Simulation summary

* (101) surface of α-cristobalite SiO₂ with 4.9 Q³ silanols/nm², band of the Si-O stretch of O bonded to Hf and Si (mixed with the Hf-O stretch of O bonded to Hf and Si; one mode per cell) at the reacting site before the step O-HfCl3* + H2Se → O-HfCl2(SeH)* + HCl (earlier: HfCl4 binds at O-H and loses Cl as HCl), simulation cell of 1.6 nm²: rev-vdW-DF2 (remark: not checked against measurements) integrated IR absorption intensity per cell, polarised along the surface normal 330 km/mol
* a-HfO₂ terminated by OH at an areal density of 6.7 nm⁻², band of the bend of OH bonded to two Hf (mixed with the antisymmetric Hf-O stretch of OH bonded to two Hf; the 5th highest in wavenumber of 5 such; one mode per cell) at the reacting site before the step O-HfCl3* + H2O → O-HfCl2(OH)* + HCl (earlier: HfCl4 binds at O-H and loses Cl as HCl), simulation cell of 1.2 nm²: r²SCAN+rVV10 (remark: not checked against measurements; one small patch, and a learned potential made the glass) integrated IR absorption intensity per cell, polarised along the surface normal 0.6 km/mol
* Si(001)-2x1 with a chemisorbed H layer, band of the twist of BH2 bonded to Ge and Si (mixed with the Ge-B stretch of BH2 bonded to Ge and Si; one mode per cell) at the reacting site after the step BH3(g) + H* → BH2* + H2(g) (at a surface Ge atom next to Si), simulation cell of 2.4 nm²: rev-vdW-DF2 (remark: not checked against measurements; the product may have lower forms) integrated IR absorption intensity per cell, polarised along the surface normal 0.0 km/mol
* a-InGaZnO₄ terminated by OH at an areal density of 6.9 nm⁻², band of the umbrella of SiH3 bonded to O (mixed with the antisymmetric deformation of SiH3 bonded to O; one mode per cell) at the reacting site before the step O-SiH3* + H2O → O-SiH2(OH)* + H2 (earlier: SiH3(NiPr2) binds at O-H and loses NiPr2 as HNiPr2), simulation cell of 1.2 nm²: DFT-PBEsol (remark: not checked against measurements; one small patch, and a learned potential made the glass) integrated IR absorption intensity per cell, polarised along the surface normal 20 km/mol